DFT results

[r²SCAN+rVV10] amorphous HfO2 with 6.7 OH/nm² after O-H* + Ru(dmpd)2 → O-Ru(dmpd)* + Hdmpd, reaction Ru(dmpd)* + H2 → RuH(dmpd)* + H* (with that H on an atom that held the fragment), 1.19 nm² supercell (remark: not checked against measurements; one patch of a glass that a learned potential made; the precursor's own reaction is doubtful; the product is barely a minimum): reaction energy (from the separated reactants to the adsorbed products) = 0.51 eV
[ωB97M-V//r²SCAN+rVV10] amorphous SiO2 surface with an OH density of 4.1 nm⁻², reaction [C6H6O3P]* + Ru(tmm)(CO)3 → [C6H6O3P]Ru(tmm)(CO)2* + CO (Ru(tmm)(CO)3 = tricarbonyl(trimethylenemethane)ruthenium) at a full inhibitor layer of phenylphosphonic acid (bound by PhPO3H2 + OH* → PC6H6O3* + H2O; 3.4 per nm²), less one molecule per cell,, 1.45 nm² supercell (remark: not checked against measurements; one patch of a glass that a learned potential made; the slab has a lower form): reaction energy (from the separated reactants to the adsorbed products) = 0.04 eV, reaction energy (from the separated reactants to the separated products) = 0.22 eV
[RPBE//r²SCAN+rVV10] TiN(111) with a full monolayer of O at the next-layer N lattice sites and 1/3 ML H bonded to O, reaction C5H13O3Si* + H2O → C5H14O3Si + OH* at a full inhibitor layer of trimethoxy(propyl)silane (bound by Si(nPr)(OMe)3 + H* → SiC5H13O2* + CH4O; 1.8 per nm²), 1.62 nm² supercell (remark: r2SCAN+rVV10 missed its lab check on layers' densities and losses): reaction energy (from the separated reactants to the adsorbed products) = -0.70 eV, reaction energy (from the separated reactants to the separated products) = -0.54 eV, desorption energy of the gaseous product = 0.16 eV